HSE06 + spin-orbit coupling run on MgxZn1−xO (x = 0.3125)/ZnO heterojunction grown on GaN(0001) (remark: this method failed a lab check: barrier for holes) finished: valence band offset of Mg0.3125Zn0.6875O with respect to ZnO = -0.243 eV
r²SCAN+rVV10 run on 1L-SnS2/1L-PtO2 finished: binding energy between the layers = 15.0 meV Å⁻², interlayer spacing = 2.98 angstrom, potential step due to the interface dipole = -0.0858 eV
r²SCAN+rVV10 with HSE06 band edges run on monolayer MoS2 on NbC(100) (remark: this method failed a lab check: a barrier's change between two contacts, against spectra) finished: Schottky barrier Φ_n = 0.199 eV, Schottky barrier Φ_p = 1.88 eV
HSE06 with r²SCAN's spin-orbit shift run on 1L-MoSeS/1L-WSTe (remark: unreliable, as it has next to no gap) finished: calculated band gap of WSTe = 1.65 eV, calculated band gap of MoSeS = 1.94 eV
r²SCAN+rVV10 run on Lu2SiO5(10-1) deposited on SnO2(110) finished: interface separation energy = 1.48 J m⁻², closest atomic contact across the interface = 2.06 angstrom, interface dipole potential step ΔV = -1.06 eV
r²SCAN+rVV10 run on PbSe(110) deposited on GeSe(001) finished: interface separation energy = 0.343 J m⁻², closest atomic contact across the interface = 2.54 angstrom, interface dipole potential step ΔV = -0.332 eV
r²SCAN+rVV10 with HSE06 band edges run on Fm-3m BaO(100) on Pnma CuSbS2(001) finished: valence band offset of BaO with respect to CuSbS2 = -0.418 eV, conduction band offset of BaO with respect to CuSbS2 = 1.17 eV
r²SCAN+rVV10 run on ZrB2(0001) deposited on HfIr3(111) finished: interface separation energy = 5.88 J m⁻², closest atomic contact across the interface = 2.22 angstrom, work function of ZrB2 minus that of HfIr3 = 1.23 eV
r²SCAN with HSE06 band edges run on V3Zr on amorphous ZrO2 (remark: a learned potential made the glass; doubtful) finished: Schottky barrier Φ_p = 4.12 eV
r2SCAN run on In2La6C in Fm-3m, #225 (remark: the magnetic order is undecided) finished: total magnetic moment per atom = 0.14 Bohr magnetons per atom
r²SCAN+rVV10 with HSE06 band edges run on ZnSiN2(010)/orthorhombic BiVO4(010) junction finished: valence band offset of ZnSiN2 with respect to BiVO4 = 0.300 eV, conduction band offset of ZnSiN2 with respect to BiVO4 = 1.63 eV
r2SCAN run on Ti3Fe on a-ZrO2 (remark: a learned potential made the glass; this method failed a lab check: effective work function on HfO₂) finished: effective gate work function φ_m,eff = 3.73 eV
r²SCAN+rVV10 run on bilayer CrPS4 finished: interfacial normal stiffness = 48.9 GPa/nm, shear stiffness K_s = 17.6 GPa/nm, interlayer distance between facing atomic planes = 2.50 angstrom
r²SCAN+rVV10 run on BaSiF6(11-20) deposited on BaZnOS(110) finished: interface separation energy = 0.476 J m⁻², closest atomic contact across the interface = 2.09 angstrom, interface dipole potential step ΔV = 0.330 eV
HSE06 with r²SCAN's spin-orbit shift run on InOCl on SnSe2 finished: calculated band gap of SnSe2 = 1.45 eV, calculated band gap of InOCl = 4.25 eV
r²SCAN+rVV10 run on Al(110) deposited on ScAl3N4(010) [wurtzite (11-20)], lattice match 2 (remark: this method failed a lab check: work of separation) finished: interface separation energy = 1.72 J m⁻²
r²SCAN+rVV10 with HSE06 band edges run on HfS2(0001)/SrCl2(111) junction finished: valence band offset of HfS2 with respect to SrCl2 = 1.18 eV, conduction band offset of HfS2 with respect to SrCl2 = -3.62 eV
r²SCAN+rVV10 run on Al(100) deposited on Cu2CdGeTe4(001) finished: closest atomic contact across the interface = 2.51 angstrom, interface dipole potential step ΔV = -0.182 eV
r²SCAN+rVV10 with HSE06 band edges run on Pr2O2Se(0001)/Ta3N5(001) junction (remark: 4f levels left out) finished: valence band offset of Pr2O2Se with respect to Ta3N5 = 0.203 eV, conduction band offset of Pr2O2Se with respect to Ta3N5 = 0.971 eV
r²SCAN+rVV10 run on HfO2(111) (baddeleyite type)/CoAl(110) interface (remark: this method failed a lab check: a work of adhesion's change between two substrates) finished: work of interfacial separation per unit area = 1.40 J m⁻², work of adhesion (capped at twice the metal surface energy) = 1.40 J m⁻², angle of contact = 118 degrees
r²SCAN+rVV10 run on RbHoO2(0001) deposited on TlF(001) finished: interface separation energy = 0.228 J m⁻², closest atomic contact across the interface = 3.08 angstrom, interface dipole potential step ΔV = -1.17 eV
r2SCAN run on (112) GaZr surface in I41/amd, #141 finished: surface energy per unit area = 1.69 J m⁻²
r²SCAN+rVV10 with HSE06 band edges run on Sr3SnO(110)/K2SO4(010) interface (remark: this method failed a lab check: a barrier's change between two metals on one substrate) finished: Schottky barrier Φ_n = 1.42 eV, Schottky barrier Φ_p = 6.17 eV
r²SCAN+rVV10 run on TaAs(101) deposited on Ge3N4(10-10) finished: closest atomic contact across the interface = 1.94 angstrom, interface dipole potential step ΔV = 0.195 eV